| formula | symmetry | theory | calculated electronic band gap [eV] |
|---|---|---|---|
| Ni3VP4O16 | No. 6 | HSE06 | 0.30 |
| Hf3Cu2Tl2Se8 | No. 12 | HSE06 | 1.29 |
| CdBiSe2Cl | No. 12 | HSE06 | 1.99 |
| C14H12N4PbS2 | No. 7 | HSE06 | 4.03 |
| Cd(NO3)(OH)·H2O | No. 61 | r2SCAN+rVV10 | 3.81 |
| IrPt3Ba2O12 | No. 12 | HSE06 | 0.00 |
| GaBeCuSe3 | No. 8 | HSE06 | 1.79 |
| In16Fe3La4 | No. 123 | r2SCAN | 0.00 |
| V2MnTl2Se6 | No. 12 | HSE06 | 0.00 |
| HgAg2Cl2F2 | No. 12 | HSE06 | 2.09 |
| Mg(BF4)2 (magnesium fluoroborate) | No. 15 | r2SCAN+rVV10 | 9.11 |
| IrBaO2 | No. 63 | HSE06 | 0.00 |